DFT results

bare (110)-oriented molybdenum surface, surface Mo atom (bonded to 10 Mo, and to 2 C of the adsorbate; 0.1 Å above the adsorbate-free surface's top heavy atom) beside intact adsorbed 2,2,6,6-tetramethyl-3,5-heptanedione (enol), at a coverage of 0.65/nm²
functional: r²SCAN ΔSCF on r²SCAN+rVV10 geometries
remark: its lab check passed, but had no case like this
Mo 3d5/2 core-level binding energy relative to E_F (calibrated against one experimental peak): 227.64 eV
Mo 3d5/2 CLS relative to the substrate component: -0.26 eV
Mo 3d5/2 initial-state shift vs. the substrate line: -0.18 eV
screening component of the substrate-referenced molybdenum 3d5/2 binding-energy shift: -0.08 eV